With DFT (r2SCAN), we obtain for HfZrSb (C2/c) (remark: doubtful: differences from other cells or methods may come from unequal k-meshes, smearings or other settings) a frequency of the highest optical mode at Γ in the computed cell of 252.0 1/cm.
With DFT-PBEsol, we obtain for ordered Sr₀.₅Ca₀.₅N₂ (No. 5) (+2% uniaxial strain along [010]) (remark: without LO-TO splitting) an ω_max(Γ) of 1588 1/cm.
Calculations on NaAgTe (No. 194) with DFT-PBEsol yield a C33 of 20.54 GPa, a C44 of 9.11 GPa, a Poisson's ratio (Hill) of 0.312, a polycrystalline longitudinal sound velocity of 2.967 km/s, a transverse acoustic velocity v_T in polycrystalline form of 1.551 km/s and a Debye temperature derived from elastic moduli of 175.3 K.
With DFT (r2SCAN), we obtain for CsZn₄BiAs₂ (No. 123) (-2% uniaxial strain along [001]) (remark: without LO-TO splitting) an ω_max(Γ) of 215 1/cm.
With DFT-PBEsol, we obtain for SrCuRuGe₂ (No. 119) a C33 of 97.90 GPa, a C44 of 61.04 GPa, an orientationally averaged unscreened plasma frequency of 3.907 eV, a bare in-plane plasma frequency ω_p,ab of 4.181 eV, a c-axis unscreened plasma energy of 3.291 eV and a ρ_0λ averaged over transport directions of 13.76 10⁻¹⁶ Ω m².
Calculations on Cs2TiBr5I (I4mm) with DFT (r2SCAN) yield a lattice parameter a of 7.811 Å, a length of lattice vector c of 10.89 Å, a crystal density of 4.199 g/cm3, an average nearest-neighbor distance ⟨d_NN⟩ of 2.852 Å, a distance from cesium to the closest atom in its first coordination shell of 3.882 Å and a longest Cs bond length in the first coordination shell of 3.909 Å.
Calculations on TaTi₃CN₃ (No. 187) with optB86b-vdW (remark: doubtful) yield a density of states within about 0.2 eV of the Fermi energy of 0.486 states/eV per atom.
With hybrid DFT (HSE06), we obtain for ordered In₀.₂Ga₀.₈P₀.₆As₀.₄ (No. 160) a lowest ω_opt(Γ) (< 0 if imaginary) of 46.07 1/cm.
With PET-OMAD-S (machine-learned potential), we obtain for BaPt2Zn2 (I4/mmm) (+3.38% shear strain between [100] and [001]) a lowest ω_opt(Γ) (< 0 if imaginary) of 64.55 1/cm.
Calculations on SrBaNI (No. 164) with DFT (r2SCAN) (remark: doubtful: two programs disagree under PBEsol) yield a mean κ_lat (T = 300 K) of 1.584 W/m·K, a lattice thermal conductivity parallel to c (300 K) of 1.120 W/m·K and a direction-averaged lattice contribution to the thermal conductivity at room temperature with every element isotopically pure of 1.585 W/m·K.
With PET-OMat-S (machine-learned potential), we obtain for NiInGe (No. 216) (remark: without LO-TO splitting) an ω_max(Γ) of 182 1/cm.
With DFT-PBEsol, we obtain for MgSn2ZnTe4 (C2/m) a lowest ω_opt(Γ) (< 0 if imaginary) of 35.39 1/cm.